Simulation summary

Q: What does transition-state theory on optB88-vdW//r2SCAN+rVV10 give for the reaction [CH3O3S]* + MoO2Cl2 → Cl* + [CH3O3S]MoO2Cl at a full inhibitor layer of methanesulfonic acid (bound by MeSO3H + NH2* → CH3SO3* + NH3; 3.4 per nm²) on a-Si₃N₄ with 4.3 NH₂/nm² and 4.3 NH/nm² (1.16 nm² periodic slab, gas held at 10 Pa) (remark: not checked against measurements; from a constrained structure, not a true saddle; its edge-sharing tetrahedra may be unusually reactive; one patch of a glass that a learned potential made; the slab has a lower form; with estimated vibrations)?
A: The log10 of the rate constant from the adsorbed state in s⁻¹ at 400 °C is -5.2.

Q: What does r2SCAN+rVV10 give for the reaction [C5H6O2]H* + MoO2Cl2 → [C5H6O2]MoOCl2(OH)* at a full inhibitor layer of acetylacetone (enol) (bound by Hacac → C5H7O2* + ½ H2; 2.4 per nm²) on bare Pt(111) (1.67 nm² cell)?
A: The partial charge of the reacting H atom at the transition state from Bader analysis is 0.64 e and the partial charge of the reacting Mo atom at the transition state from Bader analysis is 2.51 e.

Task: estimate the PBEsol result for the band of the rock of CH3 bonded to O (4 modes per cell) at the reacting site after the step O-H* + Si(nPr)(OMe)3 → O-Si(nPr)(OMe)2* + MeOH on α-cristobalite SiO₂(101) with a single-silanol density of 4.9 nm⁻² (simulation cell of 1.6 nm²) (remark: such values missed their lab check in r2SCAN+rVV10; the product may have lower forms).
Answer: intensity-weighted average harmonic wavenumber 1158 cm-1

Q: What does r2SCAN+rVV10 give for non-polar orthorhombic (Pbcn) HfO2 with Zr on 50% of the cation sites, with the dopants filling adjacent cation planes in turn, normal to the polar phase's c axis (Hf₁₆Zr₁₆O₆₄ supercell, cell shape and volume relaxed to zero stress)?
A: The min(apc, bpc, cpc) is 4.952 Å, the bpc (apc ≤ bpc ≤ cpc) is 5.205 Å and the maximum pseudocubic lattice parameter is 5.692 Å.

Q: What does r2SCAN+rVV10 give for the etch step *Mo + *O → MoO(g) (the Mo is an adatom, and takes O from the terrace) on O-covered Mo(110) (0.9 O atoms per nm² on the terrace) (cell area 1.12 nm²) (remark: not checked against measurements)?
A: The reaction energy with the adsorbed products as the final state is 0.45 eV.

Task: estimate the transition-state theory on optB88-vdW//r2SCAN+rVV10 result for H2 adsorbed on TiN(111), with a full layer of NH in the places of the next N (0.93 nm² cell) (remark: not checked against measurements).
Answer: log10(k_des/s⁻¹) for molecular desorption at 150 °C 12.9, log10(k_des/s⁻¹) for molecular desorption at 250 °C 12.9, log10(k_des/s⁻¹) for molecular desorption at 350 °C 12.8 and log10(k_des/s⁻¹) for molecular desorption at 450 °C 12.8

Task: estimate the r2SCAN result for an O atom (neighbours Ga at 1.84 Å (which has 4 O), In at 2.08 Å (5 O), In at 2.14 Å (5 O), Zn at 2.32 Å (5 O); 2.85 Å from the defect) at an O vacancy holding two H (charge 0; as two H on metals; the missing O was bonded to 2 In, 1 Ga and 1 Zn; nearest metals Ga at 2.0 Å, In at 2.4 Å, Zn at 2.4 Å, In at 2.5 Å and In at 3.2 Å) in a-In–Ga–Zn–O with cation ratio In:Ga:Zn = 4:1:1 (remark: such values missed their lab check; a learned potential made the glass).
Answer: ¹⁷O quadrupolar coupling constant C_Q -3.53 MHz and EFG asymmetry parameter η 0.56

Q: What does r2SCAN+rVV10//rev-vdW-DF2 give for the reaction Rh(Me-amd)(CO)* → Rh(Me-amd)* + CO* on Si-terminated MnP-type RhSi(011) (axes b < a < c) (Me-amd: N,N'-dimethylacetamidinate) (remark: the same calculation in rev-vdW-DF2 missed its lab check)?
A: The energy barrier for the surface reaction from the adsorbed initial state is 1.35 eV.

Q: What does transition-state theory with Eckart tunneling on r2SCAN-D4//ωB97X-D3(BJ) give for the gas-phase protolysis WH2Cp2 + HCl → WHCp2Cl + H2 (remark: the same calculation in ωB97M-V missed its lab check on rates)?
A: The log₁₀ of the rate coefficient in cm³ molecule⁻¹ s⁻¹ at 100 °C in the high-pressure limit is -27.9, the log₁₀ of the rate coefficient in cm³ molecule⁻¹ s⁻¹ at 200 °C in the high-pressure limit is -24.7, the log₁₀ of the rate coefficient in cm³ molecule⁻¹ s⁻¹ at 300 °C in the high-pressure limit is -22.5 and the log₁₀ of the rate coefficient in cm³ molecule⁻¹ s⁻¹ at 400 °C in the high-pressure limit is -21.0.

Q: What does r2SCAN on HSE06 geometries give for Mg on Sn's site in rutile SnO2 in P42/mnm (charge -1, spin 1/2, about Cs symmetry, nucleus: O with 2 Sn at 2.01 to 2.02 Å and 1 Mg at 2.08 Å, 2.92 Å from the atom with the most spin, mean of 2 alike)?
A: The CQ(¹⁷O) is 4.84 MHz and the integrated spin magnetization in the atom's Voronoi volume is 0.051 electrons.

Q: What does scalar-relativistic LDA give for the isolated neutral Al–Sc diatomic system (lowest-energy state found, with respect to the isolated atoms) (remark: not checked against measurements)?
A: The potential energy of interaction with the atoms 0.15 Å apart is 9661.6 eV, the potential energy of interaction with the atoms 0.2 Å apart is 5532.8 eV, the potential energy of interaction with the atoms 0.25 Å apart is 3479.0 eV, the potential energy of interaction with the atoms 0.3 Å apart is 2369.4 eV, the potential energy of interaction with the atoms 0.35 Å apart is 1687.2 eV and the potential energy of interaction with the atoms 0.4 Å apart is 1186.6 eV.

Q: What does transition-state theory with Eckart tunneling on PW6B95-D3(BJ)//ωB97X-D3(BJ) give for the gas-phase reaction Ru(chd)(CO)2 + Si(OH)3(Si(OH)3) → Ru(Si(OH)3)2(chd)(CO)2 (second reactant: a molecular model of an oxygen vacancy, which is an Si-Si bond; surface modeled: silica; chd: 1,3-cyclohexadiene) (remark: not checked against measurements; overstated, as the saddle lies below the reactants)?
A: The log₁₀ of the rate coefficient in cm³ molecule⁻¹ s⁻¹ at 100 °C in the high-pressure limit is -14.2, the log₁₀ of the rate coefficient in cm³ molecule⁻¹ s⁻¹ at 200 °C in the high-pressure limit is -14.8, the log₁₀ of the rate coefficient in cm³ molecule⁻¹ s⁻¹ at 300 °C in the high-pressure limit is -15.2 and the log₁₀ of the rate coefficient in cm³ molecule⁻¹ s⁻¹ at 400 °C in the high-pressure limit is -15.5.

Q: What does HSE06 on r2SCAN geometries give for an extra potassium atom in organosilicate glass (SiCOH) with one methyl group per three Si (EF at midgap) (remark: not checked against measurements; the glass is a bond-switching model)?
A: The thermodynamically stable charge state is 1 e.

Q: What does HSE06 on r2SCAN+rVV10 geometries give for the Al-on-Hf substitutional defect at a head-to-tail 90° domain wall parallel to (011) in polar o-phase (Pca21) HfO₂ (twinned by (a,c,b) so that b and c swap, net defect charge -1, site (0.5, 0.5, 0) of the nonpolar prototype cell, 74 Å² of domain wall for each defect, wall propagation with oxygens staying within their cation tetrahedra) (remark: not checked against measurements)?
A: The ΔE‡ for motion of the undefected domain wall, same area of wall is 0.060 eV.

Task: estimate the r2SCAN result for an O atom (neighbours Zn at 1.90 Å (which has 5 O), Zn at 1.95 Å (4 O), Ga at 2.03 Å (6 O), In at 2.14 Å (6 O); 2.55 Å from the defect) at interstitial H (charge -1; as H on metal; nearest metals In at 1.8 Å, Zn at 2.0 Å, Zn at 2.5 Å, Ga at 3.2 Å and Zn at 3.2 Å) in a-InGaZnO₄ model prepared by cooling at 270 K/ps (remark: not checked against measurements; a learned potential made the glass; usually not the lowest form at this charge; includes a lasting rearrangement of the glass; without the cell's charged background, about 0.2 eV higher per unit of positive charge; with the core hole its sign may differ).
Answer: initial-state ΔBE(O 1s) vs. the O mean in the defect-free film -0.81 eV and ΔEB(O 1s, initial state) with respect to the same site in the defect-free cell -0.94 eV

Q: What does optB88-vdW//rev-vdW-DF2 give for chd adsorbed on Ir(111) precovered with 11.6 F per nm² (1.03 nm² cell, chd: 1,3-cyclohexadiene) (remark: the same calculation in rev-vdW-DF2 missed its lab check on clean surfaces)?
A: The adsorption energy E_ads (negative = bound) is -3.01 eV and the shift in adsorption energy vs. the clean surface (positive if weaker) is -0.62 eV.

Task: estimate the r2SCAN+rVV10 result for the reaction Si-H + NH3 → Si-NH2 + H2 of one molecule with one Si-H bond in hydrogenated amorphous SiCN with 21 atomic percent hydrogen (simulated as Si₄₆N₃₂C₂₆H₂₈) (scission of one typical 1.47 Å bond, first shell of attacked Si: 1 H + 2 N + 1 C, of departing H: 1 Si) (remark: not checked against measurements; the glass is a bond-switching model; this glass's gap and easiest reactions may be those of defects).
Answer: ΔE(free molecule + empty glass → pre-reaction complex) 0.31 eV

Task: estimate the r2SCAN on r2SCAN+rVV10 geometries result for the reaction B-O + HF → B-F + H-O of one molecule with one B-O bond in BSG oxide with a 4:15 B-to-Si atomic ratio (simulation cell Si₃₀B₈O₇₂) (single representative site, bond length 1.36 Å, bond angle 143° at the leaving O, nearest neighbors 3 O for the attacked B and 1 B and 1 Si for the leaving O) (remark: the same calculation in r2SCAN+rVV10 missed its lab check on reaction energies; the glass is a bond-switching model).
Answer: overall reaction energy from the free gas molecule and guest-free glass to the product (negative if downhill) -0.19 eV

Q: What does r2SCAN+rVV10 give for the etch step (*C)3SiH + HF(g) + HF(g) → (*C)3SiF + HF(g) + H2(g) (HF replacing H, with a second HF as the proton's relay) on hydrogen-terminated 4H-SiC(0001) with one Si-H bond per top-layer Si atom (in-plane cell area of 0.98 nm²) (remark: on the hexagonally stacked one of this polytype's two terraces)?
A: The slab HOMO energy vs. vacuum after reaction, with any gas-phase product removed is -6.31 eV, the E_LUMO of the reacted slab (E_vac = 0, any gas product removed) is -3.49 eV and the post-reaction outward dipole of the simulation cell minus that of the pre-reaction surface (any gas-phase product excluded) is -0.10 e Å.

Q: What does PBEsol give for polar orthorhombic (Pca21) Hf0.5Zr0.5O2 with Ce on 6.25% of the cation sites ((001) film at -2% biaxial strain, one quasi-random Hf15Zr15Ce2O64 cell, single domain, axis 1 the long one and 3 along the polarization as counted from fluorite) (remark: not checked against measurements)?
A: The piezoelectric constant e33 is -0.91 C/m2, the piezoelectric constant e31 is -0.78 C/m2, the piezoelectric constant e32 is -1.62 C/m2, the piezoelectric constant e15 is 0.01 C/m2 and the piezoelectric constant e24 is 0.87 C/m2.

Task: estimate the harmonic transition-state theory on RPBE//rev-vdW-DF2 result for AlClI₂* → AlI₂* + Cl* on Al/Co-terminated CoAl(110).
Answer: common logarithm of the reaction probability per molecule striking the surface from the gas at 300 °C 0.0

Task: estimate the transition-state theory on optB88-vdW//r2SCAN+rVV10 result for the reaction O-H* + Ru(EtCp)(dmpd) → O-Ru(dmpd)* + EtCpH (Ru(EtCp)(dmpd) = (2,4-dimethylpentadienyl)(ethylcyclopentadienyl)ruthenium) on OH-terminated amorphous Ta₂O₅ (4.7 OH nm⁻²) (1.27 nm² periodic slab, gas held at 10 Pa) (remark: r2SCAN+rVV10 missed its lab check on sticking probabilities; one patch of a glass that a learned potential made; the product can fall back, so it assumes a further step that takes 1 s; the saddle may be that of another motion; the slab has a lower form; with estimated vibrations).
Answer: log10 of the net rate per site in s⁻¹ at 150 °C, ignoring competing reactions -4.9, log10 of the net rate per site in s⁻¹ at 250 °C, ignoring competing reactions -4.3, log10 of the net rate per site in s⁻¹ at 350 °C, ignoring competing reactions -5.7 and log10 of the net rate per site in s⁻¹ at 450 °C, ignoring competing reactions -6.7

Q: What does scalar-relativistic MP2 give for an isolated pair of neutral Sb and I atoms (lowest electronic state found, relative to the separate atoms) (remark: not checked against measurements)?
A: The potential energy of interaction with the atoms 2.4 Å apart is -1.648 eV.

Task: estimate the RPBE on rescaled r2SCAN geometries result for F at a vacancy trap on the Co sublattice of CoSi in P2₁3, cubic (F in 1-fold Si coordination) (remark: not checked against measurements).
Answer: vacancy trapping energy of interstitial fluorine neglecting zero-point energy (positive when trapping is favorable) 2.76 eV and zero-point-corrected vacancy binding energy E_bind of interstitial F (ZPE from r2SCAN, positive when binding is favorable) 2.78 eV